First-principles data

| compound | space group | system | method | remark | result |
|---|---|---|---|---|---|
| tetragonal WGeSi (100) surface | P4/nmm | 6.5 Å film | GGA-PBEsol | - | DOS near E_F (about ±0.2 eV) 0.724 states/eV per atom |
| W2Mo | P-3m1 | - | PW91 | - | DOS near E_F (about ±0.2 eV) 0.502 states/eV per atom; Fermi velocity averaged over the Fermi surface 7.971 10⁵ m/s |
| AuGa | Pnma | (010) surface, 7.5 Å film | r²SCAN | doubtful | DOS near E_F (about ±0.2 eV) 0.380 states/eV per atom |
| W3Ge2Si4 | - | slab cut parallel to the (100) plane, about 12 Å thick ({112} on the underlying tetragonal axes), with Pt for the outermost Si | DFT-LDA | - | DOS near E_F (about ±0.2 eV) 0.558 states/eV per atom |
| AlB2-type YB2 (11-20) surface | - | 9.8 Å film | r²SCAN | - | DOS near E_F (about ±0.2 eV) 0.470 states/eV per atom |
| AuAg | - | slab cut parallel to the (11-20) plane, about 7 Å thick, with Pt for the outermost Ag | GGA-PBEsol | doubtful | DOS near E_F (about ±0.2 eV) 0.367 states/eV per atom |
| orthorhombic Au2AgSn (010) surface | Cmcm | 10.2 Å film | GGA-PBEsol | doubtful | DOS near E_F (about ±0.2 eV) 0.374 states/eV per atom |
| Cu2NI | C2 | - | PBE+D4 | - | DOS near E_F (about ±0.2 eV) 0.715 states/eV per atom; Fermi velocity averaged over the Fermi surface 3.222 10⁵ m/s |
| bcc Fe | Im-3m | (111) surface, 9.0 Å film | GGA-PBEsol | - | DOS near E_F (about ±0.2 eV) 1.141 states/eV per atom; spin polarisation of the electronic states near the Fermi level -1.35 %; largest local magnetic moment (spin contribution) 2.841 μ_B |
| MoN | P63/mmc | - | vdW-DF-cx | - | DOS near E_F (about ±0.2 eV) 0.392 states/eV per atom |
| VNi2 | - | slab cut parallel to the (001) plane, about 8 Å thick, with Pt for the outermost Ni | GGA-PBEsol | - | DOS near E_F (about ±0.2 eV) 1.071 states/eV per atom |
| ordered Mg0.75Cd0.25 | - | slab cut parallel to the (111) plane, about 13 Å thick, with Li for the outermost Cd | RPBE | doubtful | DOS near E_F (about ±0.2 eV) 0.523 states/eV per atom |
| Rh | - | slab cut parallel to the (110) plane, about 13 Å thick, with Ag for the outermost Rh | GGA-PBE | - | DOS near E_F (about ±0.2 eV) 1.139 states/eV per atom |
| TaMoS4 | Pmmn | sheet, 2 layers | DFT-LDA | - | DOS near E_F (about ±0.2 eV) 0.453 states/eV per atom |
| WMo | Cmmm | (010) surface, 6.7 Å film | GGA-PBE | - | DOS near E_F (about ±0.2 eV) 0.920 states/eV per atom |
| hexagonal CaGa2 | P63/mmc | - | revPBE | - | DOS near E_F (about ±0.2 eV) 0.130 states/eV per atom |